Pt1 Rh2 W3 (space group P3m1) was studied in hybrid DFT (HSE06), where its calculated E$_{gap}$ equals 0.00 eV. Within vdW-DF-cx, Br1 Cl2 H1 Rb4 (space group P2/m) (using the Cs$_{4}$HCl$_{2}$Br cell parameters) is found to have a calculated E$_{gap}$ of 3.24 eV. Cd1 Sn1 Te2 (space group P3m1) (using the SnZnTe$_{2}$ cell parameters) was studied in rVV10, where its calculated E$_{gap}$ equals 0.00 eV. Within evGW0@r2SCAN, F1 I1 Sr1 (space group P4/nmm) is found to have a calculated E$_{gap}$ of 7.08 eV. Within HISS, Hf2 Pd1 Pt1 (space group Amm2) is found to have a calculated E$_{gap}$ of 0.00 eV. Mo2 Nb1 Ti1 (space group Imm2) was studied in BEEF-vdW, where its calculated E$_{gap}$ equals 0.00 eV. Within DFT (r2SCAN), Be2 Hg1 Mg1 Te4 (space group P3m1) (using the CdHgBe$_{2}$Te$_{4}$ cell parameters) is found to have a calculated E$_{gap}$ of 1.20 eV. Within hybrid DFT (HSE06), C1 N2 Ta2 Zr1 (space group I4mm) is found to have a calculated E$_{gap}$ of 0.00 eV. Within HISS, Cu1 Rh2 Ti3 (space group P4/mmm) is found to have a calculated E$_{gap}$ of 0.00 eV. Ag1 La1 Mo2 O8 (space group I-4) (at 10 GPa) was studied in RS-DDH+SOC, where its calculated E$_{gap}$ equals 3.78 eV. C2 Ga1 Ge1 Zr4 (space group P-6m2) was studied in HSE03, where its calculated E$_{gap}$ equals 0.00 eV. AgScTe2 (space group P-4m2) was studied in M06-2X, where its calculated E$_{gap}$ equals 4.30 eV.